Computed values

low-density a-InGaZnO4 (ρ = 4.75 g/cm³), O atom (bonded to 1 In, 1 Ga and 1 Zn; 3.81 Å from the defect) at an O vacancy (charge 0; the missing O was bonded to 3 In; nearest metals In at 1.9 Å, In at 2.0 Å, In at 3.0 Å, Zn at 3.3 Å and In at 3.6 Å) by LAK on r²SCAN geometries (remark: such values missed their lab check; a learned potential made the glass) → C_Q (e²qQ/h) of ¹⁷O 4.51 MHz